r²SCAN+U and HSE06 predicts that monoclinic KCr3O8 (C2/m) has a highest polar LO phonon frequency of 1046 1/cm.
r²SCAN gives Ca2Sb2O7 (Fd-3m) a high-frequency relative permittivity of 3.92, an ε_ionic of 7.95, a RI of 1.98, an optical anisotropy Δn of 0.000, a sub-bandgap reflectance of 0.108 and an electronic polarizability of 16.3 Å³ per formula unit.
r²SCAN predicts that D022 NbPd3 (I4/mmm) has a formation energy per atom of -0.4 eV per atom.
r²SCAN predicts that orthorhombic Sr2Pd2Al (Fdd2) has an average on-site harmonic force constant for strontium of 58 N/m, an average on-site harmonic force constant for palladium of 63 N/m and an average on-site harmonic force constant for aluminum of 87 N/m.